compound; space group; method; B0 [GPa]; experiment
Cr; Im-3m; r2SCAN; 108; bulk modulus 160.2 GPa
GaNTm3; Pm-3m; r2SCAN; 106; -
CuNiV4O12; P-1; r²SCAN+U; 57; -
MgZnO2; Pna21; r2SCAN; 137; -
NaP5; Pnma; r2SCAN; 41; -
La2NiTiO6; P21/m; r²SCAN+U; 164; -
S2TeY4; R-3m; r²SCAN+rVV10; 74; -
AsS6Sb3; Pmc2_1; r²SCAN+rVV10; 28; -
CaSb4Te7; P-3m1; r²SCAN+rVV10; 32; -
Ba2HfIrO6; Fm-3m; r2SCAN; 183; -
laurionite-type BaHIO; -; r2SCAN; 22; -
C2RhTi3; P6_3/mmc; r2SCAN; 221; -